DFT results

CaTi2O4 (001) [Cmcm] on top of Ba2OTe (001) [P4/nmm]; r²SCAN+rVV10 with HSE06 band edges (remark: this method failed a lab check: a barrier's change between two metals on one substrate); barrier height Φ_Bn: 0.216 eV; barrier height Φ_Bp: 2.20 eV
platinum (100) [Fm-3m] on top of NiSi3P4 (100) [I-42m]; r²SCAN+rVV10 with HSE06 band edges (remark: this method failed a lab check: a barrier's change between two metals on one substrate); barrier height Φ_Bn: 0.588 eV; barrier height Φ_Bp: 0.325 eV
titanium nitride (001) on a rhombohedral perovskite-structured lanthanum aluminate (10−10) substrate; r²SCAN+rVV10 with HSE06 band edges; barrier height Φ_Bn: 0.959 eV
niobium diselenide (0001) [P63/mmc] on top of germanium difluoride (101) [P212121]; r²SCAN+rVV10 with HSE06 band edges (remark: this method failed a lab check: a barrier's change between two metals on one substrate); barrier height Φ_Bn: 3.66 eV; barrier height Φ_Bp: 1.48 eV